F at the coincidence interface of Mo(001) with TiN(001), substituting on the most open Mo site, one solute atom per 0.79 nm², matched at 8:9 surface cells, rotated by 45°, TiN strained by -0.7% and -0.7% / r²SCAN (remark: not checked against measurements; an idealized interface, with no sites tried inside the TiN) / ΔE_seg (bulk Mo substitutional reference, negative = exothermic segregation): -1.73 eV
Si in the Σ5 (001) twist grain boundary of BCC Mo, most compressed Mo substitutional site, solute coverage 1/0.99 nm⁻² / r²SCAN (remark: this method missed its lab check) / ΔE_seg (bulk Mo substitutional reference, negative = exothermic segregation): -0.56 eV